Simulation summary

Calculations on Se substituting for Cl in Rb2GeCl4Br2 in I4/mmm (1 in 16) with HSE06 hybrid DFT (remark: doubtful: it includes the strain energy of another functional's geometry) yield a substitution energy of 2.36 eV.

With r²SCAN+rVV10, we obtain for V3WCo4Ge4 in Pm a volume of 12.6 Å³/atom.

With optB88-vdW, we obtain for a neutral As vacancy in CaLaPd2As2 in P-3m1 (24-atom cell, from the pure elements) (remark: doubtful: it includes the strain energy of another functional's geometry) a formation energy of 2.57 eV.

Calculations on silver substituting for copper in Rh3Cu in I4/mmm (25% Ag substitution) with optB88-vdW yield a mean density of states in a window of roughly ±0.4 eV centred on EF of 1.496 states/eV per atom.

Calculations on a (100) slab of V5GaAl2 in I4/mmm (9.1 Å slab) with WC yield a mean density of states in a window of roughly ±0.2 eV centred on EF of 0.913 states/eV per atom.

Calculations on the neutral rhodium vacancy (site 2 of 2) in RuRh3Al4 in Pmmm (pure-element reservoirs, 32-atom supercell) with r²SCAN+D3(BJ) yield a formation energy of 2.88 eV.

With r2SCAN meta-GGA, we obtain for a (11-20) slab of KIrS2 in R3m (16.6 Å slab) a γ_surf of 0.92 J m-2.

With GGA-PBEsol, we obtain for the (001) surface of SrLaAu3 in Cmcm (6.9 Å film) a work function of 3.25 eV.

With GGA-PBEsol, we obtain for Fe3Co2Pd in P4/mmm a magnetic moment per atom of 2.00 μB per atom.

With AM05, we obtain for TaMoCo5Pt in Amm2 a mean density of states in a window of roughly ±0.4 eV centred on EF of 0.912 states/eV per atom, a near-EF spin polarization of -6.65 % and a highest spin moment of any atom of 0.388 Bohr magnetons.

With r²SCAN+SOC, we obtain for a (010) slab of Y7Pd2S2 in Imm2 (14.9 Å slab) a mean density of states in a window of roughly ±0.2 eV centred on EF of 1.042 states/eV per atom.

With DFT-LDA, we obtain for the (010) surface of Rb2CaZn2Se4 in C2/m (8.2 Å film) an E_vac − E_VBM of 4.34 eV.

Calculations on a (110) slab of Sc4AgCu in P4/mmm (9.1 Å slab) with HISS yield a magnetic moment per atom of 0.11 μB per atom.

With HSE06 hybrid DFT, we obtain for a (010) slab of Cu2ZnSiSSe3 in Cm (7.7 Å slab) an average nearest-neighbor distance ⟨dNN⟩ of 2.259 Å, a z_max − z_min of the slab's atomic positions of 8.039 Å and a minimum atomic pair distance r_min of 2.163 Å.

With r²SCAN-L, we obtain for chromium substituting for niobium in L12 NbRu3 (1-in-8 replacement) (remark: doubtful: it includes the strain energy of another functional's geometry) a substitution energy of 1.18 eV.

Calculations on Mn3WO6 in R-3 with r2SCAN meta-GGA (remark: not the ground state; doubtful: two programs disagree under PBEsol) yield a reflectance at 589 nm of 23.80 %, a k (589 nm) of 1.089 and a k (193 nm) of 0.917.